How well do first-principles methods describe beta-Si3N4?

Thermal expansion at 300 K
- calculated, r²SCAN: 1.1 10⁻⁶/K
- lab: 3.3 10⁻⁶/K (phenacite type, ceramic)

Young's modulus
- calculated, non-SCC DFTB (tight binding): 286.6 GPa
- calculated, PET-MAD-S 1.6 (machine-learned potential): 313.8 GPa
- calculated, CHGNet 0.3.0 (machine-learned potential): 239.2 GPa
- calculated, PET-OMat-S+D3(BJ) (machine-learned potential): 303.7 GPa
- calculated, r²SCAN+rVV10: 334 GPa
- calculated, GGA-PBE: 307 GPa
- calculated, r²SCAN: 336 GPa
- calculated, GGA-PBEsol: 304.3 GPa
- calculated, PET-OMat-S (machine-learned potential): 302.1 GPa
- calculated, HSE06: 335 GPa
- calculated, PET-OMAD-S (machine-learned potential): 280.1 GPa
- lab: 310 GPa (ceramic, hot-pressed, >95% Si3N4)

Static dielectric constant
- calculated, r²SCAN: 7.7
- calculated, r²SCAN+D4: 7.683
- calculated, GGA-PBEsol: 8.19
- calculated, GGA-PBE: 8.202
- calculated, HSE06: 7.6
- lab: 9.12 (β, at 10 GHz)
- lab: 7.9 (β, ceramic, 298 K)